Calculated properties

According to DFT-LDA, a sheet of InS (indium(II) sulfide) (two layers, turned 180°, S over a hollow) has a computed band-gap energy of 1.13 eV.
At the GW (G0W0@PBE) level, Ge2STe (space group Cm) shows a computed band-gap energy of 0.54 eV.
According to DFT-LDA, a sheet of TaSSe (two layers, turned 180°, Se over S) has a computed band-gap energy of 0.00 eV.
At the rev-vdW-DF2 level, a sheet of WTe₂ (tungsten(IV) telluride) (two layers, turned 180°, Te over a hollow) shows a computed band-gap energy of 1.10 eV.